Crystal	Space group	Case	Method	Remark	Net magnetic moment [μB per atom]
NiCu3	R-3m	(11-20) surface, 3.7 Å film	GGA-PBE	-	0.13
TiBrCl	P4/nmm	(100) surface, 6.9 Å film	GGA-PBE	-	0.67
Al$_3$MnNi$_4$	Im$\bar{3}$m	-	GGA-PBEsol	not the ground state	0.48
SnVS$_4$	P2/m	sheet, 2 monolayers	r²SCAN	-	0.15